Calculations on one Fe adatom on unsupported graphene with a four-atom hole (a C and its three first neighbours) whose 6 dangling bonds are each passivated by one H with HSE06+rVV10 on r2SCAN+rVV10 geometries (remark: not checked against measurements; leaving the opening costs more) yield a ΔE‡ for passage through the sheet, relative to the landing site of 0.88 eV.

Calculations on the ligand transfer F* + SiHCl(CH3)2 → H* + SiFCl(CH3)2, which hands H to a top Mg atom (originally bonded to 5 F) on (110) MgF2 (1.58 nm² surface cell) with ωB97M-V//r2SCAN+rVV10 (remark: r2SCAN+rVV10 missed its lab check on barriers; a lower path may exist; the barrier may be largely the molecule's release from another site; the ligand ends on another atom) yield an E_a,overall (largest rise from any state to a later one, incl. desorption) of 1.91 eV.

With hybrid DFT (HSE06), we obtain for a Si dangling bond (backed by two Si and one O) with added F near the interface of HfO2/SiO2 on Si(001) (model 2) (at a depth of 0.6 Å in Si, measured from interface 1 between its upper (001) face and SiO2) (remark: one site in one model; the site was built around H, so may be tight; a lower structure may be missing; not checked against measurements) a passivation energy relative to F2 molecules (negative if exothermic) with the Fermi level at Si midgap of -5.45 eV and an E(products) − E(reactants) for passivation by HF yielding 1/2 H2, with ε_F at silicon midgap of -2.55 eV.

Calculations on a loss peak (mostly the O-H stretch of OH bonded to B) in the infrared difference spectrum (after less before, reacting groups only, field normal to the surface, 20 cm-1 line width) of the step B-O-H* + HfCl4 → B-O-HfCl3* + HCl (earlier: BCl3 binds at O-H and loses Cl as HCl, then H2O replaces the grafted group's Cl with OH, releasing HCl (twice)) on SiO2(101) (α-cristobalite, 4.9 single silanols/nm²) (cell area 1.6 nm²) with r2SCAN+rVV10 (remark: such values missed their lab check in r2SCAN+rVV10; the product may have lower forms) yield a ν̃_harm of 3808 cm⁻¹.

With DFT (r2SCAN), we obtain for Ga substituting for Hf near the a-HfO2/a-InGaZn4O7 interface (within a-HfO2, 1.0 Å beyond interface 1, first shell of 7 O) (remark: one site in one model; the glass itself may hold the carrier; includes a wider rearrangement of the stack; involves a charge at which the stack's own anions bond to each other; not converged with the cell's size; the same calculation in HSE06 missed its lab check) a trap energy E_T − E_V for the +1/-1 transition, with respect to the a-InGaZn4O7 valence band of 0.59 eV.

With r2SCAN+rVV10, we obtain for the reaction CH3* + H* → CH4(g) (recombinative desorption) at the two atoms of one dimer (Ge-CH3 and Sn-H) on otherwise bare Ge(001)-(2×1) (2.56 nm² surface cell) (remark: this method missed its lab check on barriers; the surface rearranged as it relaxed) an activation energy of 1.81 eV and an activation energy of the reverse reaction starting from the adsorbed products of 1.49 eV.

Calculations on an O atom (neighbours Ga at 1.84 Å (which has 4 O), In at 2.12 Å (4 O), In at 2.18 Å (5 O); 3.22 Å from the defect) at an O vacancy with one H 2.3 Å away (charge 0; as H on metal; the missing O was bonded to 4 In; the metals nearest to the vacant site are In at 1.9 Å, In at 2.3 Å, In at 2.6 Å, In at 2.8 Å and In at 3.5 Å) in amorphous In-Ga-Zn oxide (In:Ga:Zn = 2:1:1) with DFT (r2SCAN) (remark: not checked against measurements; a learned potential made the glass; this form is never the stable one in HSE06) yield an A_iso(¹⁷O) of -60.0 MHz, a principal ¹⁷O HFCC (smallest in magnitude) of -50.3 MHz, an oxygen-17 principal hyperfine parameter A of intermediate magnitude of -50.5 MHz and a ¹⁷O hyperfine principal value (largest in magnitude) of -79.2 MHz.

With PBEsol on HSE06 geometries, we obtain for the Al_Hf–H_i pair in ferroelectric orthorhombic hafnium oxide (charge +1, spin 1/2, about C1 symmetry, nucleus: Hf with 7 O at 2.04 to 2.23 Å, 2.04 Å from the atom with the most spin) (remark: a lower, rearranged state exists; the electron may be partly the host's own; the isotropic part lacks core polarization) a ¹⁷⁷Hf Fermi contact hyperfine interaction of -19.8 MHz and a ¹⁷⁷Hf anisotropic hyperfine parameter b (A∥ = a + 2b) of 0.28 MHz.

With ωB97M-V//ωB97X-D3(BJ), we obtain for the gas-phase dissociation Cu(nacnac)(SMe2)⁺ → Cu(SMe2)⁺ + nacnac (nacnac: N,N'-dimethyl-2,4-pentanediiminato) (remark: not checked against measurements) a dissociation energy at 0 K of 3.42 eV.

Calculations on the reaction O-H* + ZnEt2 → O-ZnEt* + C2H6 (first ligand exchange) on GaAs(110), with one OH on each top Ga and one H on each top As (1.35 nm² cell) with r2SCAN+rVV10 yield a TS distance between the H and C atoms that become bonded of 1.48 angstrom, a TS distance between the Zn and O atoms that become bonded of 2.14 angstrom, a R(O-H) in the transition-state geometry, bond broken of 1.20 angstrom, a R(Zn-C) in the transition-state geometry, bond broken of 2.20 angstrom and a lower bound on ν‡ (imaginary mode, absolute value) of 1143 cm⁻¹.

Calculations on the aqueous conversion of [Zn(C4H13N3)(H2O)3]²⁺ (octahedral, singlet, ligand bound by 3 amine N) to [Zn(C4H13N3)(H2O)]²⁺ (tetrahedral, singlet, ligand bound by 3 amine N) (balanced by liquid water; ligand, in any protonation state: diethylenetriamine) with r2SCAN-D4/SMD//B3LYP-D4 with no outer waters (remark: not checked against measurements) yield a standard Gibbs energy change at 25 °C of 8.4 kJ/mol.

Calculations on an O atom (bonded to 1 In and 2 Ga; 2.68 Å from the defect) at interstitial H (charge +1; as a hydroxyl; nearest metals Ga at 2.4 Å, Zn at 2.5 Å, Ga at 2.8 Å, Zn at 2.9 Å and Ga at 3.1 Å) in amorphous In-Ga-Zn oxide (In:Ga:Zn = 3:2:1) with HSE06 on r2SCAN geometries (remark: such values missed their lab check; a learned potential made the glass; the sign means little, as η is near 1) yield a C_Q(¹⁷O) of 4.79 MHz.

Calculations on the metal atom (of those within 4 Å) whose 1s level changes most at interstitial H (charge +1) in amorphous In-Ga-Zn-O (In:Ga:Zn = 1:1:4) with LAK ΔSCF on r2SCAN geometries (remark: not checked against measurements; a learned potential made the glass; without the cell's charged background, about 0.2 eV higher per unit of positive charge; most sites include a lasting rearrangement of the glass) yield an In 3d core-level shift (CLS) averaged over 5 In sites and referenced to the mean In binding energy in the defect-free film of 0.42 eV, an In 3d CLS (min. of 5 In sites, site BE minus average In BE in the defect-free film) of 0.11 eV and an In 3d binding energy minus its mean over In atoms in the defect-free film, highest of 5 sites where the atom in question is In of 0.77 eV.

Calculations on a shorted capacitor of polar (Pca21) Hf0.5Zr0.5O2 (111) between Pt(111) electrodes (6 cation planes thick, ordered alloy, fcc Pt strained to fit the film, abrupt single-domain model, polarization counted from cubic fluorite, with 1/2 H added for each outermost cation at its top interface, polarized away from the top interface, at the interface that the polarization points toward) with r2SCAN+rVV10 (remark: not checked against measurements) yield a surface density of contacts between the film's Zr and the electrode's Pt of 15.5 per nm², a shortest Zr(film)–Pt(electrode) distance of 2.86 angstrom and an average Zr(film)–Pt(electrode) contact distance of 3.31 angstrom.

With HSE06-D3(BJ)//r2SCAN+rVV10, we obtain for the etch step (*Si)2(*SiH)SiBr + Br2(g) → (*Si)2SiBr2 + *SiHBr (Br2 breaking the Si-Si dimer bond) on Si(100)-(2×1):H with one H per dimer atom (1.18 nm² surface cell) (remark: not checked against measurements) an adsorption energy E_ads before reaction (negative = exothermic) of -0.44 eV.

Calculations on Ge on Y's site next to interstitial O in cubic Y2O3 (Ia-3) (in its lowest form at each charge) with DD-r2SCAN (remark: the supercell may bias an open shell's anisotropy; not checked against measurements) yield a minimum principal component of the elastic dipole tensor, charge state +2, Fermi level at the valence band maximum (positive for expansion) of -6.6 eV, a P_2 (principal elastic dipole components ordered P_1 ≤ P_2 ≤ P_3, positive = expansive), q = +2, E_F = E_VBM of -5.2 eV and a largest eigenvalue of the defect force-dipole tensor at charge +2, with the Fermi level at the valence band edge (positive when the defect expands the lattice) of 1.3 eV.

Calculations on CH3CH2CH2CH3 adsorbed on Al/Ru-terminated RuAl(110) with r2SCAN+rVV10//rev-vdW-DF2 (remark: the same calculation in rev-vdW-DF2 missed its lab check on binding energies; the slab's lower magnetic state isn't used) yield a G_ads (harmonic), 10 Pa, 200 °C of 0.38 eV, a G_ads (harmonic), 10 Pa, 300 °C of 0.61 eV and a G_ads (harmonic), 10 Pa, 400 °C of 0.84 eV.

Calculations on a Cl atom (bonded to Ti of the surface) of reacted SiMeCl3 (split into CH3Cl2Si (on Ti) and Cl (on Ti)) on bare TiN(100) (coverage 0.86 per nm²) with r2SCAN ΔSCF on r2SCAN+rVV10 geometries (remark: its lab check passed, but had no case like this; other products may be lower) yield an E_B(Cl 2p3/2) (E_F = 0, calibrated to one experimental line) of 198.08 eV.

With ωB97M-V//ωB97X-D3(BJ), we obtain for the gas-phase dissociative ionization e⁻ + MgCp(OtBu) → Mg(OtBu)⁺ (rearranged) + Cp + 2 e⁻ (remark: not checked against measurements) a reaction threshold energy from thermochemistry at 0 K of 10.57 eV.

With DFT (r2SCAN), we obtain for Mg_Cu in cuprite cuprous oxide (μ_tot(q = 0) = 1 μB, μ_tot(q = -1) = 0 μB, q = 0 in a metastable atomic configuration) (remark: one charge would lose its carrier to a band; such values missed their lab check) an E_rel (q = 0, from the q = -1 geometry) of 0.08 eV, a Huang–Rhys factor for lattice relaxation after the charge-state change -1 → 0, evaluated in charge state 0 of 6.6, an effective phonon energy ħΩ in charge state 0, along the 0/-1 configuration coordinate of 8 meV, an E_rel (q = -1, from the q = 0 geometry) of 0.07 eV, a Huang–Rhys factor for lattice relaxation after the charge-state change 0 → -1, evaluated in charge state -1 of 5.5 and an effective phonon energy ħΩ in charge state -1, along the 0/-1 configuration coordinate of 7 meV.

With HSE06 on r2SCAN geometries, we obtain for a Ga atom (bonded to 4 O at 1.82 to 1.89 Å) in amorphous ternary oxide containing indium and gallium in a mole ratio of 1 to 2 (defect-free, melt-quenched sample 3) (remark: such values missed their lab check; a learned potential made the glass) a ⁷¹Ga C_Q of 20.7 MHz.

Calculations on a surface Ge atom (bonded to 3 Ge, and to Zr of the adsorbate; 0.3 Å below the adsorbate-free surface's top heavy atom) beside the adsorbed product of the step Zr(NMe2)4 → Zr(NMe2)3* + NMe2* on Ge(100)-p(2×2) (clean, buckled dimers) (areal coverage of 0.78 per square nanometer) with PBEsol ΔSCF on r2SCAN+rVV10 geometries (remark: its lab check passed, but had no case like this; a 3p hole stands in for the 3d one; the product may have lower forms) yield an E_B(Ge 3d5/2) (adsorbate-free surface E_vac = 0, calibrated to one experimental line) of 33.55 eV and a Ge 3d5/2 core-level shift with respect to the substrate line of -0.27 eV.

Calculations on P63mc InN containing 2.0×10²¹ cm⁻³ of Sn_In substitutional defects (6.25% of In sites) (periodic dopants in the neutral charge state, lattice vectors of the r2SCAN-relaxed undoped host, spin-orbit effects omitted) with DFT (r2SCAN) (remark: not checked against measurements) yield a free-electron density normalized to the dopant density (n/N_dop) of 1.

With r2SCAN ΔSCF on r2SCAN+rVV10 geometries, we obtain for a surface O atom (bonded to Al, and to C of the adsorbate; 0.6 Å above the adsorbate-free surface's top heavy atom) beside reacted CF2 (split into CF (on Al and O) and F (on Al)) on pristine surface of amorphous Al2O3 (areal coverage of 0.90 per square nanometer) (remark: its lab check passed, but had no case like this; one small patch, and a learned potential made the glass; other products may be lower) an O 1s BE shift from the substrate line (initial-state part only) of 2.08 eV.